AlZnLa in C2/m / v2-sregTM / electronic DOS in a window of about ±0.2 eV centered on the Fermi energy: 0.507 states/eV per atom